{"compound": "amorphous InGaZnO4", "system": "In atom (neighbours O at 2.05, 2.10, 2.17, 2.19 and 2.21 Å; nearest metal Ga at 2.97 Å; 2.49 Å from the defect) at an O vacancy (charge +1; the missing O was bonded to 3 In and 1 Zn; nearest metals In at 1.8 Å, Zn at 1.9 Å, In at 2.5 Å, In at 2.6 Å and Ga at 3.5 Å)", "method": "LAK on r2SCAN geometries", "remark": "not checked against measurements; a learned potential made the glass; the isotropic part lacks core polarization; this form is never the stable one in HSE06", "Fermi contact term for ¹¹⁵In [MHz]": -29.2, "smallest-magnitude principal value of the ¹¹⁵In hyperfine tensor [MHz]": -26.7, "second-strongest principal hyperfine coupling to the indium-115 nucleus [MHz]": -30.2, "principal ¹¹⁵In hyperfine coupling constant of greatest magnitude [MHz]": -30.8}